First-principles data

orthorhombic rhenium molybdenum sulfide ReMo₃S₈ (Imm2, orthorhombic) by r2SCAN+D3(BJ)-ATM (remark: doubtful: it includes the strain energy of another functional's geometry) → formation energy from the elements -0.91 eV per atom
tetragonal Hf₄Pt₄AlInSb₂ (I4̄, tetragonal) by HSE06 → formation energy from the elements -1.17 eV per atom
tetragonal YSc₂SiC (P4/mmm, tetragonal) by HSE06 → D(E) averaged from about 0.2 eV below to about 0.2 eV above E_F 0.399 states/eV per atom, G_H 85.88 GPa, polycrystalline Young's modulus (Hill) 202.8 GPa, elastic tensor component C11 252.4 GPa, elastic tensor component C12 45.19 GPa, elastic tensor component C13 31.23 GPa
tetragonal barium zirconium oxide BaZrO₃ (I4/mcm, tetragonal), [100]–[001] shear strain: +6.75% by AM05 → CBM effective mass 0.51 mₑ
Y3As2Bi (P-3m1) by HSE06 (remark: doubtful: it includes the strain energy of another functional's geometry) → formation energy from the elements -1.57 eV per atom
Cd2GeTe4 (I-42m) by r²SCAN → formation energy from the elements -0.33 eV per atom
rhombohedral Sc-Pd-Ga compound ScPd₂Ga₄ (R3̄m, rhombohedral), +2% axial strain in the [112̄0] direction by GGA-PBEsol → D(E) averaged from about 0.2 eV below to about 0.2 eV above E_F 0.329 states/eV per atom, strain energy E_s 2.249 meV atom⁻¹, uniaxial stress (tension positive) 2.234 GPa
Rh5Ni (Cmmm), on the lattice of Rh5Pt by LDA → net magnetization 0.00 μ_B/atom
hexagonal V-Pd compound VPd₃ (P6₃/mmc, hexagonal) by OFR2 → net magnetization 0.28 μ_B/atom
rhombohedral silver chromium tantalum sulfide Ag₂Cr₃TaS₈ (R3̄m, rhombohedral), parallel spins by GGA-PBEsol → net magnetization 0.64 μ_B/atom
trigonal ScGe₂SbTe₅ (P3m1, trigonal), at a pressure of 3 GPa by LDA (remark: doubtful: the gap is so narrow that the bands may be inverted) → CBM effective mass 0.45 mₑ
monoclinic C₄H₄N₆S₂ (C2/c, monoclinic), at a pressure of 8 GPa by HSE06+D3(BJ) (remark: doubtful: the cell isn't fully relaxed) → calculated band gap 4.71 eV
La3CuZrS7 (P63), +2.4% biaxial strain in the (10-10) plane by HSE06 → CBM effective mass 0.92 mₑ
orthorhombic Ag₃PSe₄ (Pmn2₁, orthorhombic), under biaxial strain of -0.8% in the (100) plane by GGA-PBEsol → hole effective mass m_h* harmonically averaged over directions 0.746 mₑ, strain energy E_s 0.788 meV atom⁻¹, mean in-plane stress σ_∥ (positive = tensile) -0.654 GPa
Hf3Fe4Ga (R-3m) by MACE-MPA-0 (machine-learned potential) → lowest ω_opt(Γ) (< 0 if imaginary) 99.53 1/cm
monoclinic Ag₂LaSbTe₃S (Pm, monoclinic) by r2SCAN+D3(BJ)+SOC → formation energy from the elements -0.69 eV per atom
LaCoAl4 (Cmcm) by r²SCAN → D(E) averaged from about 0.4 eV below to about 0.4 eV above E_F 0.423 states/eV per atom
orthorhombic Lu-Pd-Al compound LuPdAl (Pnma, orthorhombic), +3% axial strain in the [001] direction by HISS → calculated band gap 0.00 eV
orthorhombic Eu₂STe (Pmc2₁, orthorhombic) by SevenNet-l3i5 (machine-learned potential) → lowest ω_opt(Γ) (< 0 if imaginary) 37.91 1/cm
tetragonal Ta-Ni-Al compound Ta₂Ni₂Al (P4/mbm, tetragonal) by r²SCAN → formation energy from the elements -0.31 eV per atom
InGa₂TeSe₂, two-dimensional crystal, +2% in-plane uniaxial strain perpendicular to the shortest lattice vector by r²SCAN → hole effective mass m_h* harmonically averaged over directions 0.256 mₑ, strain energy E_s 2.337 meV atom⁻¹, 2D uniaxial stress σ (positive in tension) 1.160 N/m
orthorhombic Y-Pt-Ga compound Y₄PtGa₃ (Imm2, orthorhombic), at a pressure of 1.5 GPa by r²SCAN → lattice parameter a 3.941 Å, lattice parameter b 4.313 Å, cell parameter along the c axis 21.67 Å, crystal density 6.852 g/cc, mean NN distance 2.822 Å, minimum first-shell distance around Pt 2.766 Å
tetragonal rubidium technetium oxide Rb₃TcO₄ (I4̄2m, tetragonal), +1% axial strain in the [100] direction by r²SCAN → cell volume per atom 21.0 Å^3/atom
monoclinic sodium tantalum iodide NaTaI₆ (C2/m, monoclinic), under biaxial strain of +2% in the (010) plane by r2SCANh → calculated band gap 1.79 eV